pseudowollastonite-type barium germanate, species: CO2, start: crystal; DFT-r2SCAN; energy liberated on incorporation of CO2: 1.48 eV per molecule; first-step gravimetric CO2 capacity: 12.8 %